{"compound": "NiFe", "space_group": "No. 187", "system": "(11-20) face, 7.4 Å film", "method": "GGA-PBE", "mean density of states in a window of roughly ±0.2 eV centred on E_F [states/eV per atom]": 1.004, "maximum local spin moment [Bohr magnetons]": 3.084}
{"compound": "β-mercuric sulfide", "space_group": "No. 216", "method": "r²SCAN", "cell length a [angstrom]": 5.938, "density ρ [g/cc]": 7.379, "average nearest-neighbor distance [angstrom]": 2.571, "smallest interatomic separation [angstrom]": 2.571, "measured": "a = 5.852 Å (β), density = 7.73 g/cm³ (β (black), powder)"}
{"compound": "HfSnSe2Te2", "space_group": "No. 6", "system": "two-dimensional structure, 2 layers", "method": "PBE+D3(BJ)", "energy of cleavage [J/m²]": 0.35}
{"compound": "Ti2CoIrSb2", "space_group": "No. 115", "method": "r²SCAN", "density ρ [g/cc]": 9.044, "average nearest-neighbor distance [angstrom]": 2.572, "mean interatomic distance between cobalt and its 8 nearest neighbouring atoms [angstrom]": 2.566, "mean interatomic distance between iridium and its 8 nearest neighbouring atoms [angstrom]": 2.638}
{"compound": "Cd2SeS", "space_group": "No. 115", "method": "GGA-PBEsol", "K_0 [GPa]": 56}
{"compound": "PbSn4SeTe4", "space_group": "No. 139", "method": "GGA-PBEsol", "G_VRH [GPa]": 27.75, "polycrystalline Young's modulus (Hill) [GPa]": 69.83, "elastic stiffness coefficient c11 [GPa]": 83.64, "elastic stiffness coefficient c12 [GPa]": 56.00, "elastic stiffness coefficient c13 [GPa]": 5.36}
{"compound": "GaAl2P3", "space_group": "No. 156", "system": "(11-20) face, 5.8 Å film", "method": "optB88-vdW", "electron affinity χ [eV]": 5.19}
{"compound": "half-Heusler titanium nickel tin", "method": "MACE-MPA-0+D3(BJ) (machine-learned potential)", "heat of formation [eV per atom]": -0.55}
{"compound": "wurtzite cadmium(II) oxide", "space_group": "No. 186", "system": "(11-20) face, 7.3 Å film", "method": "PBE+D3", "remark": "doubtful: it includes the strain energy of another functional's geometry", "surface formation energy [J/m²]": 1.01, "measured": "CdO (Fm-3m): mean surface energy = 0.5 J/m² (rough surface enthalpy from heat of dissolution of powder, heat of solution calorimetry)"}
{"compound": "Hf2ZrS2Se4", "space_group": "No. 8", "system": "two-dimensional structure, 1 layer", "method": "PBE0@PBE", "calculated minimum direct band gap [eV]": 2.206}
{"compound": "NiCuSb2", "space_group": "P-3m1", "system": "(11-20) surface, 4.0 Å film", "method": "PET-OMat-S (machine-learned potential)", "surface formation energy [J/m²]": 0.73}
{"compound": "zinc silicon nitride", "space_group": "No. 160", "system": "(11-20) face, 9.2 Å film", "method": "HSE06@PBE", "calculated minimum direct band gap [eV]": 2.462}
{"compound": "barium manganese arsenide", "space_group": "No. 139", "system": "(101) face, 11.2 Å film", "method": "GGA-PBE", "remark": "not the ground state", "magnetic moment per atom [μ_B/atom]": 1.00}
{"compound": "χ-phase Re24Ti5", "system": "neutral V_Ti (next to 12 Re and 4 Ti), 29-atom cell", "method": "GGA-PBEsol", "average outward displacement of the defect's nearest neighbors [angstrom]": -0.025, "maximum change in position of a host atom [angstrom]": 0.111}
{"compound": "HfZrSi2O8", "space_group": "No. 82", "system": "neutral V_Si (site 1 of 2), 24-atom cell", "method": "GGA-PBE", "average outward displacement of the defect's nearest neighbors [angstrom]": 0.212, "maximum change in position of a host atom [angstrom]": 0.223}
{"compound": "perovskite Ti3AlC", "system": "neutral V_Al, 35-atom cell, from the pure elements", "method": "GGA-PBEsol", "defect formation energy [eV]": 3.96}